rev-vdW-DF2 predicts that CHOH on Ru(10-15) precovered with 1.8 ethylbenzene molecules per nm² (1.69 nm² cell, PhEt: ethylbenzene) has a closest C(ads)–Ru(surf) contact of 2.05 Å, an intramolecular C–H bond length of the adsorbed species of 1.11 Å, an intramolecular C–O bond length of the adsorbed species of 1.40 Å and an intramolecular O–H bond length of the adsorbed species of 0.98 Å.